Q: What does GGA-PBEsol give for a single Au adatom on Pt(111) under 3% of biaxial tension?
A: The adatom–Pt bond length (shortest) at the most stable site is 2.63 Å, the height above the topmost atom of the clean surface at the most stable adsorption site is 1.92 Å, the Bader charge q in the most favorable site is -0.02 e, the Hirshfeld spin moment (absolute value) of the adsorbed atom at its global-minimum adsorption site is 0.00 μ_B and the energy in the hcp hollow less that in the fcc hollow is 0.179 eV.